half-Heusler NbFeBi; DFT-r2SCAN; net moment 0.0 μB per atom
tetragonal YbFe4Al8 in I4/mmm, No. 139; DFT-r2SCAN; net moment 0.6 μB per atom
orthorhombic Cs2AgBi in Cmcm, No. 63; DFT-PBE; net moment 0.0 μB per atom
Li2(OH)2·H2O in Ama2; r²SCAN+rVV10; net moment 0.0 μB per atom
MnRuO3 in R-3; DFT-HSE06; net moment 0.6 μB per atom
Ti2FeAu2 in I4/mmm; DFT-r2SCAN; net moment 0.1 μB per atom
RbCuZrS3 in Cmcm; DFT-r2SCAN; net moment 0.0 μB per atom
tetragonal Ba3Ga2O5Cl2 in I4/mmm, No. 139; r²SCAN+rVV10; net moment 0.0 μB per atom